At the DD-r2SCAN level, the V_{Si}-P_{Ge} associate in zinc-blende Si0.5Ge0.5 (ordered alloy, total magnetic moment 1 μB for q = 0 and 2 μB for q = -1) (remark: the spin is unsure) shows a transition level above valence band (0/-1) of 0.42 eV and a transition level below conduction band (0/-1) of 0.68 eV.